DFT results

crystal; symmetry; case; functional; remark; shortest C-B distance [Å]; distance of C from the nearest ideal B site (a vacated one) [Å]
hexagonal TaB2; P6/mmm; carbon trapped by the boron vacancy, C adjacent to 3 B; r2SCAN meta-GGA; the real crystal is probably full of vacancies, unlike this ideal one; 1.68; 0.00